Simulation summary

r2SCAN meta-GGA predicts that Fe2RuCo5Ni2 (Cm) (remark: doubtful: it includes the strain energy of another functional's geometry) has a mixing enthalpy with respect to Cm Fe3Co5Ni2 and Cm Ru3Co5Ni2 of 3.855 meV per atom.